Within WC, the (1 1 0) surface of half-Heusler lithium zinc phosphide (slab thickness = 18.3 Å) is found to have a calculated smallest direct gap of 1.382 eV. Within rev-vdW-DF2, a free-standing 2D crystal of HfSnO3 [R-3, rhombohedral] (2 ML) is found to have a mean electron effective mass of 0.99 electron masses. Within DFT (LDA), the (1 1 0) surface of Heusler SnCo2Ti [Fm-3m, cubic] (slab thickness = 6.5 Å) is found to have a net magnetic moment of 0.01 μB per atom. Within DFT (PBEsol), the (001) surface of SnSi3 [Cmcm] (8.0 Å film, hydrogen-capped) is found to have an ionization potential of 4.66 eV. Within SevenNet-0+D3(BJ) (machine-learned potential), the (0 0 1) surface of rutile (titania) (slab thickness = 8.8 Å) is found to have a surface energy of 1.37 J/m². Experiment gives TiO2 (rutile, P42/mnm) a mean surface energy of 2.2 J/m² (anhydrous surface). The (1 0 0) surface of Ag2KSbTe4 [I-42m, tetragonal] (slab thickness = 14.6 Å) was studied in DFT (PBEsol), where its electron affinity equals 3.66 eV. Within DFT (LDA), the (0001) surface of δ-Ni2Al3 (slab thickness = 9.7 Å) (remark: doubtful: it includes the strain energy of another functional's geometry) is found to have a surface energy of 1.90 J/m². wolframite indium tantalate [P2/c, monoclinic] was studied in DFT (PBEsol), where its calculated widest gap near the Fermi level equals 3.626 eV and its calculated gap between filled and empty levels equals 3.626 eV. Within DFT (PBEsol), the (11-20) surface of Zn5S2Se2Te [R3m, rhombohedral] (slab thickness = 7.9 Å) is found to have an ionization potential of 5.56 eV. Mn2Na2AsSb [P4mm, tetragonal] was studied in DFT (PBEsol) (remark: not the ground state), where its formation energy equals -0.16 eV per atom. A free-standing 2D crystal of GaInSSe [R3m, rhombohedral] (2 ML) was studied in PBE+D3(BJ), where its cleavage energy equals 0.32 J/m². The (1 1 0) surface of stishovite (silicon dioxide) (slab thickness = 8.9 Å) was studied in DFT (PBE) (remark: doubtful: it includes the strain energy of another functional's geometry), where its surface energy equals 1.34 J/m². In the lab, SiO2 (phase not stated) shows a mean surface energy of 0.287 J/m² (surface free energy in vacuo). Within DFT (LDA), the (11-20) surface of wurtzite gallium(III) phosphide [P6_3mc, hexagonal] (slab thickness = 7.7 Å) is found to have an ionization potential of 5.74 eV. Experiment gives GaP (F-43m) an ionisation energy of 6.01 eV. Within DFT (PBEsol), B_P in WP (tungsten phosphide) [P-6m2, hexagonal] (on 1 of 18 sublattice sites) is found to have a substitution energy of 0.50 eV. The (10-10) surface of L11 CuNi [R-3m, rhombohedral] (slab thickness = 3.6 Å) was studied in DFT (PBEsol), where its work function equals 4.89 eV. Hf2GeSiO8 [I-4, tetragonal] was studied in PW91 (remark: doubtful: it includes the strain energy of another functional's geometry), where its formation energy equals -2.94 eV per atom.